First-principles data

## Ge2SSe in P21/m
GLLB-SC results
effective mass of electrons: 0.28 m₀

## alpha-lithium aluminum oxide, +1.5% biaxial strain in the (0001) plane, other dimensions held
PBE+D4 results
effective mass of electrons: 0.50 m₀

## Al$_{2}$PAs in Pm
revPBE results
effective mass of electrons: 0.32 m₀

## RbKNb2O6 in P4/mmm, -1.6% uniaxial strain along [001]
TPSS results
effective mass of electrons: 0.39 m₀

## Cu$_{2}$PbO$_{2}$ in C2/c, +6.75% shear strain between [100] and [010]
PBE results
effective mass of electrons: 0.43 m₀

## TiGe$_{3}$O$_{8}$ in Immm, on the lattice of TiSi3O8
PBE results
remark: doubtful
effective mass of electrons: 1.42 m₀

## In$_{3}$AlN$_{4}$ in Cm
optB88-vdW results
effective mass of electrons: 0.06 m₀

## ScInGa$_{2}$O$_{6}$ in P-3m1
WC results
effective mass of electrons: 0.30 m₀

## CaCdMo$_{2}$O$_{8}$ in I-4
PBEsol results
effective mass of electrons: 1.12 m₀

## B2NP in R3m
RPBE results
remark: doubtful: the gap is so narrow that the bands may be inverted
effective mass of electrons: 0.41 m₀

## NaLiTa$_{2}$O$_{6}$ in R3
PBE results
effective mass of electrons: 0.91 m₀

## Mo$_{4}$S$_{7}$Se in P3m1, at 2 GPa
GLLB-SC results
effective mass of electrons: 0.60 m₀

## bridgmanite (magnesium metasilicate) in Pnma
LDA results
effective mass of electrons: 0.44 m₀

## Sr$_{2}$WTeO$_{8}$ in I-4
PBE results
effective mass of electrons: 1.00 m₀

## alpha-HFeO$_{2}$, +1% biaxial strain in the (010) plane
PBEsol+U results
remark: doubtful
effective mass of electrons: 2.94 m₀

## PZT 50/50 in P4mm
LDA results
effective mass of electrons: 0.80 m₀

## RbLiTa$_{2}$O$_{6}$ in Fm-3m, on the lattice of CsLiTa2O6
PBEsol results
effective mass of electrons: 0.40 m₀

## CsPbIClBr in Pmmm, +4.5% shear strain between [010] and [100]
PBEsol results
effective mass of electrons: 0.16 m₀

## Pb$_{6}$HgZnSe$_{8}$ in P2/m, +2.4% biaxial strain in the (001) plane
PBE results
effective mass of electrons: 0.21 m₀

## Na$_{5}$AgF$_{6}$ in P2/m, +0.8% uniaxial strain along [100]
PBE+D3 results
effective mass of electrons: 0.69 m₀

## B$_{6}$Sb in R-3m
GLLB-SC results
effective mass of electrons: 0.22 m₀

## Li$_{2}$PbTiO$_{4}$ in I-4m2, at 6 GPa
LDA+U results
remark: doubtful
effective mass of electrons: 0.87 m₀

## hexagonal boron nitride
rev-vdW-DF2 results
effective mass of electrons: 0.53 m₀

## PbMg$_{5}$S$_{3}$Se$_{3}$ in Cm, at 4 GPa
MS2 results
effective mass of electrons: 0.88 m₀

## ScAlN2 in P4/mmm, -0.8% biaxial strain in the (110) plane
r2SCAN results
effective mass of electrons: 0.28 m₀

## Li$_{4}$AsH in I4$_{1}$/a, -0.75% uniaxial strain along [001]
revPBE results
effective mass of electrons: 0.33 m₀

## ZrGeSi$_{2}$O$_{8}$ in Cmm2
r2SCAN results
effective mass of electrons: 0.54 m₀

## Mo$_{4}$Se$_{3}$Te$_{5}$ in Pm, -3% biaxial strain in the (001) plane, other dimensions held
LDA results
remark: doubtful
effective mass of electrons: 0.43 m₀

## trigonal selenium in P3$_{2}$21, -2% uniaxial strain along [0001]
optB88-vdW results
effective mass of electrons: 0.15 m₀

## 2H-WSSe in P63mc, -1% biaxial strain in the (0001) plane
LDA results
effective mass of electrons: 0.42 m₀

## Sc$_{2}$In$_{2}$AlN$_{5}$ in R3m
LAK results
effective mass of electrons: 0.51 m₀

## Ag5Cl3I2 in Immm
PBE results
effective mass of electrons: 0.21 m₀